Computed values

With r2SCAN+rVV10, we obtain for Ce-alloyed polar Pca2₁ ZrO2 with Ce on 12.5% of cation sites (clamped to the polar phase's (111) plane at +2% biaxial strain, in its own lowest orientation, one quasi-random Zr28Ce4O64 cell) a volume per cation site of 35.66 Å³ and a mean in-plane stress (positive if tensile) of 5.9 GPa.
With r²SCAN, we obtain for an O atom (bonded to 2 In and 1 Ga; 2.94 Å from the defect) at an O vacancy (charge 0; the missing O was bonded to 2 In and 1 Ga; nearest metals Ga at 1.6 Å, In at 2.0 Å, In at 2.3 Å, In at 3.6 Å and In at 3.7 Å) in non-crystalline In-Ga oxide of metal composition In:Ga = 1:1 (remark: not checked against measurements; a learned potential made the glass; with the core hole its sign may differ) an initial-state O 1s binding-energy shift (relative to its element's mean in the defect-free film) of 0.04 eV and an initial-state O 1s binding-energy shift (relative to the same atom without the defect) of 0.22 eV.
Calculations on an intermediate of the gas-phase ligand exchange Pt(CH2CHCH2)2 + SiH3N(CH3)2 → Pt(CH2CHCH2)(N(CH3)2) + SiH3CH2CHCH2 (singlet, with both the old and the new bonds) with PBE0-D3(BJ)//ωB97X-D3(BJ) (remark: not checked against measurements) yield an enthalpy at 298 K relative to the separated reactants of 41.2 kJ/mol.
With r2SCAN+rVV10, we obtain for non-polar orthorhombic (Pbcn) ZrO2 with Sc on 3.12% of the cation sites and Cl on 1.56% of the anion sites (stress-free, one quasi-random Zr31ScO63Cl cell) (remark: not checked against measurements) an energy relative to the polar Pca21 phase of 104.3 meV per formula unit.
Calculations on a Zn atom (bonded to 4 O at 1.90 to 2.16 Å) in non-crystalline Ga-Zn oxide of metal composition Ga:Zn = 2:1 (defect-free, quenched sample 7) with r²SCAN (remark: such values missed their lab check; a learned potential made the glass) yield a quadrupole coupling C_Q of ⁶⁷Zn of 28.1 MHz and a field-gradient asymmetry η of 0.77.
With DFT-LDA, we obtain for AlN with dual cation substitution by Mg (8.33%) and Ti (8.33%) in the layered-hexagonal (h-BN-type) phase, layers held planar (clamped to the wurtzite phase's (0001) plane at -2% biaxial strain, one quasi-random Al40Mg4Ti4N48 cell) (remark: not checked against measurements) an energy relative to the wurtzite film of 446.0 meV per formula unit.
With HSE06 band edges on the r2SCAN+rVV10 line-up, we obtain for polar o-phase (Pca21) Hf0.5Zr0.5O2(001) with CoSi2(110) top and bottom contacts shorted together (8 cation planes thick, ordered alloy, fluorite-type CoSi2 strained to fit the film, abrupt single-domain model, polarization counted from cubic fluorite) (remark: this method missed its lab check) an electron barrier (interface that the polarization points toward) of 2.41 eV.
Calculations on the aqueous conversion of [Ta(C3H4O3)(OH)4]⁻ (distorted octahedral, singlet, ligand bound by 1 alcohol O and 1 carboxyl O) to [TaO(C3H4O3)(OH)2]⁻ (square pyramidal, singlet, ligand bound by 1 alcohol O and 1 carboxyl O) (balanced by liquid water; ligand, in any protonation state: L-lactate) with LC-ωPBE-D3(BJ)/SMD//B3LYP-D4 with no outer waters (remark: not checked against measurements) yield a standard Gibbs energy change at 25 °C of 12.5 kJ/mol.
With HSE06 on r2SCAN geometries, we obtain for a Ga atom (neighbours O at 1.92, 1.94, 2.00 and 2.01 Å; H at 1.56 Å; nearest metal Ga at 2.89 Å; 1.56 Å from the defect) at interstitial H (charge -1; as H on metal; nearest metals Ga at 1.6 Å, In at 2.5 Å, Ga at 2.7 Å, Ga at 2.8 Å and In at 3.5 Å) in amorphous In-Ga oxide (In:Ga = 1:2) (remark: such values missed their lab check; a learned potential made the glass; usually not the lowest form at this charge; includes a lasting rearrangement of the glass) a quadrupole coupling C_Q of ⁷¹Ga of -13.5 MHz and a field-gradient asymmetry η of 0.61.
Calculations on the reaction N2H4* → 2 NH2* on Ru(10-15) precovered with 2.2 tmm per nm² (1.35 nm² cell, tmm: trimethylenemethane) with RPBE//rev-vdW-DF2 (remark: not checked against measurements; the layer rearranges into a lower form than its reference; the layer has a lower arrangement that the search missed; the search may have missed a lower arrangement of the layer) yield a reaction energy (each species adsorbed separately) of -3.02 eV.
Calculations on a Si dangling bond (backed by two Si and one Ge) with added Cl near the interface of SiO2 on Si0.5Ge0.5(001) strained to Si (0.8 Å into the Si0.5Ge0.5 from interface 2) with r²SCAN (remark: one site in one model; the site was built around H, so may be tight; a lower structure may be missing; not checked against measurements) yield a passivation reaction energy (negative if exothermic) exchanging atoms with Cl2 molecules (Fermi level at mid-gap of Si0.5Ge0.5) of -2.15 eV and a passivation reaction energy (negative if exothermic) from HCl, releasing 1/2 H2 (Fermi level at mid-gap of Si0.5Ge0.5) of -1.18 eV.
Calculations on CF3CO adsorbed on Ir(111) precovered with 2.9 I per nm² (1.03 nm² cell) with r2SCAN+rVV10//rev-vdW-DF2 (remark: the same calculation in rev-vdW-DF2 missed its lab check on clean surfaces) yield a formation energy (against H2O(g), CH4(g), HF(g) and H2(g)) of 3.66 eV and a change in adsorption energy from the clean surface (positive if weaker) of -0.05 eV.
Calculations on K on Si's site in TiSi [Pnma] with r²SCAN yield a Bader charge of K of 0.41 e, a magnetic moment of K of 0 μB, a relaxation volume of 14.3 Å³, a shortest K-Ti distance of 2.35 Å and a shortest K-Si distance of 2.89 Å.
With r2SCAN on HSE06 geometries, we obtain for the Ge_Ga-Fe_Ga associate in wurtzite gallium mononitride (charge +1, spin 5/2, about Cs symmetry, nucleus: Ge with 4 N at 1.88 Å, part of the defect, 3.2 Å from the atom with the most spin) a quadrupole coupling eQVzz/h of ⁷³Ge of -2.44 MHz and a net spin on the atom (in its Voronoi cell) of 0.009 electrons.
With PBE0-D3(BJ) on r2SCAN+rVV10 geometries, we obtain for the reaction Si-O + NH3 → Si-NH2 + H-O of one molecule with one Si-O bond in amorphous SiO2 (densified) (mean over 3 typical bonds) (remark: barely checked against measurements; the glass is a bond-switching model; probably about 0.2 eV too low, to judge by coupled cluster on molecules; at some sites the attacked bond doesn't fully break; at some sites a higher saddle may lie on the way) a transition-state energy (relative to the free gas and the empty glass) of 2.44 eV.
With r2SCAN+rVV10, we obtain for a bilayer of α-In2Se3-type In2S3 (fourfold side up) on α-In2Se3-type In2S3 (fourfold side down) in AbBcA AcBbA stacking (under a vertical pressure of 4 GPa, sites lettered from the bottom, anions in capitals) (remark: not checked against measurements; a layer's own planes slip at some shifts, so it may keep its form only by symmetry) an energy (enthalpy) relative to AbBcA BaCcB stacking of 334.66 meV per unit cell and an interlayer spacing between the facing atomic planes of 3.286 Å.
Calculations on the Sc_Si-Mg_Si associate in 4H-carborundum (4H polytype, charge -1, spin 1, on the hexagonal site of Si and the quasi-cubic site of Si, about C1 symmetry, nucleus: C with 2 Si at 1.80 to 1.81 Å, 1 Mg at 2.09 Å and 1 Sc at 2.10 Å, with the most spin) with r2SCAN on HSE06 geometries (remark: the ground state is unsure; in a test radical the isotropic part was over 25% off the all-electron value) yield an isotropic ¹³C hyperfine coupling a of 43.9 MHz and an axial ¹³C hyperfine coupling b (A∥ = a + 2b) of 27.2 MHz.
With HSE, we obtain for the V_Ge-Sb_Ge associate in diamond-cubic germanium [Fd-3m] (at the measured lattice, charge -1, spin 1, about C3v symmetry, nucleus: Ge with 3 Ge at 2.48 to 2.50 Å, with the most spin, mean of 3 alike) (remark: the ground state is unsure; probably depends on the cell's size) a net spin on the atom (in its Voronoi cell) of 0.231 electrons, a net s spin on the atom (in its PAW sphere) of 0.047 electrons, a net p spin on the atom (in its PAW sphere) of 0.094 electrons and a net d spin on the atom (in its PAW sphere) of 0.002 electrons.
Calculations on an extra V atom in amorphous Ta4N (relaxed from the largest voids, mean over sites) with r²SCAN (remark: a learned potential made the glass) yield a Bader charge of V (at the easiest hop's saddle) of 0.38 e, a Bader volume of V (at the easiest hop's saddle) of 12.3 Å³, a magnetic moment of V (at the easiest hop's saddle) of 0.1 μB and a distance from V to its nearest atom (at the easiest hop's saddle) of 2.07 Å.
With r2SCAN+rVV10//rev-vdW-DF2, we obtain for the SiHCl3* → SiHCl2* + Cl* step on Si-terminated NiSi2(111) at a PF3 precoverage of 1.7 nm⁻² (1.15 nm² cell) (remark: the same calculation in rev-vdW-DF2 missed its lab check on clean surfaces' barriers; an adsorbed state may be short-lived; DFT didn't follow the whole path) a reverse activation barrier from the separately adsorbed products of 1.77 eV.
With optB88-vdW//rev-vdW-DF2, we obtain for Ru(chd)(CO)3 adsorbed on Ru/Si-terminated CsCl-type RuSi(110) (chd: 1,3-cyclohexadiene) (remark: the same calculation in rev-vdW-DF2 missed its lab check) an adsorption energy (negative if bound) of -1.84 eV and a formation energy (against Ru(s), CH4(g), H2O(g) and H2(g)) of 9.85 eV.
With rev-vdW-DF2, we obtain for H occupying a subsurface interstitial site under the tetragonal MoSi2(110) surface with mixed Mo/Si termination (1.9 H atoms/nm², most stable site up to 2.15 Å deep) (remark: this method missed its lab check on pure metals) an absorption energy (H taken from gaseous ½ H2, negative if exothermic) of 0.82 eV and an energy relative to H on the surface of 1.11 eV.
Calculations on the reaction Co(iPr-dad)2(g) + 2 SiH4(g) → CoSi2(s) + 4 CH3CCH(g) + 4 HCN(g) + 10 H2(g) (iPr-dad: 1,4-diisopropyl-1,4-diazabutadiene) with optB88-vdW//rev-vdW-DF2 (remark: this method missed its lab check, putting depositions too far uphill) yield an electronic reaction energy of 14.37 eV, a reaction free energy with each gas at 1 bar (200 °C) of 1.81 eV, a reaction free energy with each gas at 1 bar (300 °C) of -0.36 eV and a reaction free energy with each gas at 1 bar (400 °C) of -2.56 eV.
Calculations on a Si atom (bonded to 4 O at 1.59 to 1.63 Å; bonded to the added O; 4.3 Å into the amorphous SiO2 from the interface) at a Si dangling bond (backed by three O) with added OH (charge 0; 4.5 Å into the amorphous SiO2 from the interface) in a stack of SiO2 on Si0.75Ge0.25(110) biaxially strained to the Si lattice constant with HSE (remark: one small model of the interface) yield an intrinsic-atomic-orbital (IAO) charge of Si (ground state) of 1.84 e.
Calculations on the Hf_Al-Hf_Al associate in wurtzite aluminium nitride [P63mc] (in its lowest form at each charge) with DD-r2SCAN (remark: the spin is unsure; not checked against measurements) yield a transition level above valence band (+1/0) of 4.95 eV, a pressure coefficient of the transition level's height above the valence band (+1/0) of 3 meV/GPa and a pressure coefficient of the transition level's depth below the conduction band (+1/0) of 41 meV/GPa.
Calculations on the reaction COH* → CO* + H* on Al/Cu-terminated θ-CuAl2(101) with r2SCAN+rVV10//rev-vdW-DF2 (remark: not checked against measurements) yield a reaction energy (each species adsorbed separately) of -0.86 eV.
Calculations on an O atom (bonded to 2 In, 1 Ga and 1 Zn at 1.83 to 2.28 Å) in amorphous phase of In-Ga-Zn-O with 1:4:1 cation stoichiometry (defect-free, quenched sample 7) with HSE06 on r2SCAN geometries (remark: such values missed their lab check; a learned potential made the glass) yield a quadrupole coupling C_Q of ¹⁷O of -3.40 MHz.
With ωB97X-D3(BJ), we obtain for the gas-phase protolysis TiCpCl3 + HI → TiCpCl2I + HCl a Ti-I distance (new bond in the first product) of 2.56 Å, a Ti-I Mayer bond order (new bond in the first product) of 1.18, a Hirshfeld charge on the Ti in the first product of 0.30 e, a H-Cl distance (new bond in the second product) of 1.28 Å and a H-Cl Mayer bond order (new bond in the second product) of 0.99.
Calculations on an adlayer of acac on Al/Cu-terminated η2-CuAl(001) (axes b < c < a) (1.23 nm² cell, acac: acetylacetonate) with rev-vdW-DF2 (remark: not checked against measurements) yield a mean formation energy per adsorbate (0.8 per nm², against CH4(g), H2O(g) and H2(g)) of 2.93 eV, a mean formation energy per adsorbate (1.6 per nm², against CH4(g), H2O(g) and H2(g)) of 2.94 eV, a mean formation energy per adsorbate (2.4 per nm², against CH4(g), H2O(g) and H2(g)) of 2.94 eV, a mean formation energy per adsorbate (3.2 per nm², against CH4(g), H2O(g) and H2(g)) of 3.11 eV and a mean formation energy per adsorbate (4.1 per nm², against CH4(g), H2O(g) and H2(g)) of 3.50 eV.
Calculations on *CH3CH2I → *C2H5 + *I on PF3*-precovered Mo(110), 3.6 PF3* nm⁻² (1.12 nm² cell) with optB88-vdW//rev-vdW-DF2 (remark: the same calculation in rev-vdW-DF2 missed its lab check on clean surfaces' barriers; any barrier to entering the layer is left out; further bonds break past the saddle) yield an energy of the transition state relative to the gas-phase reactant of -1.68 eV.
Calculations on the band of the wag of NH2 bonded to Hf and Si (the 2nd highest in wavenumber of 3 such; one mode per cell) at the reacting site after the step N-H* + HfCl4 → N-HfCl3* + HCl on β-Si3N4(0001) functionalized with NH2 at 6.0/nm² and NH at 6.0/nm² (1.5 nm² cell) with r2SCAN+rVV10 (remark: not checked against measurements; the product may have lower forms) yield an infrared intensity (per cell, field normal to the surface) of 38 km/mol.
Calculations on hexagonal SiC (4H, P6₃mc) with 1.3×10²¹ Ti atoms/cm³ occupying 2.78% of the Si positions (periodic array of neutral dopants, site beside 4 C (quasi-cubic), at the undoped r2SCAN lattice, site symmetry 3m, no spin-orbit coupling) with r²SCAN (remark: not checked against measurements; another form is close in energy, and other methods may prefer it) yield a shift on doping of the lowest level into which the conduction band edge splits of -0.186 eV, a spectral weight of the lowest level into which the conduction band edge splits of 53 %, a shift on doping of the second-lowest level into which the conduction band edge splits of 0.064 eV, a spectral weight of the second-lowest level into which the conduction band edge splits of 21 %, a shift on doping of the third-lowest level into which the conduction band edge splits of 0.241 eV and a spectral weight of the third-lowest level into which the conduction band edge splits of 18 %.